DFT results

MACE-MPA-0+D3(BJ) (machine-learned potential) predicts that ordered Al<sub>0.5</sub>Ga<sub>0.5</sub>Sb<sub>0.25</sub>As<sub>0.75</sub> (space group Pmm2) (-0.75% equibiaxial strain in (001)) (remark: without LO-TO splitting) has a highest-frequency Γ mode without LO–TO splitting of 349 cm^-1. HSE06 hybrid DFT predicts that ScAgCuGa (space group F-43m) (remark: without LO-TO splitting) has a highest-frequency Γ mode without LO–TO splitting of 234 cm^-1. r2SCAN meta-GGA gives TiSiCSn (space group R3m) (remark: without LO-TO splitting) a highest-frequency Γ mode without LO–TO splitting of 864 cm^-1. DFT (PBEsol) predicts that GdOF (space group R-3m) (remark: without LO-TO splitting) has a highest-frequency Γ mode without LO–TO splitting of 473 cm^-1.